Computed values

1. gas-phase ion-pair formation e⁻ + InCl2(StBu) → InCl2⁻ + StBu⁺ (rearranged) + e⁻: ωB97M-V//ωB97X-D3(BJ) (remark: not checked against measurements) 0 K thermochemical limit for the reaction 5.93 eV
2. gas-phase ion-pair formation e⁻ + Hf(MeCp)2 → Hf(MeCp)⁺ + MeCp⁻ + e⁻: ωB97M-V//ωB97X-D3(BJ) (remark: not checked against measurements; a ground state's spin is unsure; spin-contaminated) 0 K thermochemical limit for the reaction 8.72 eV
3. gas-phase dissociative electron attachment e⁻ + ZrCl4(NMe3) → ZrCl3(NMe3)⁻ + Cl: ωB97M-V//ωB97X-D3(BJ) (remark: not checked against measurements; a ground state's spin is unsure) 0 K thermochemical limit for the reaction 4.02 eV
4. gas-phase ion-pair formation e⁻ + SiMe2F → SiMe2⁺ + F⁻ + e⁻: PBE0-D3(BJ)//ωB97X-D3(BJ) (remark: not checked against measurements) 0 K thermochemical limit for the reaction 9.89 eV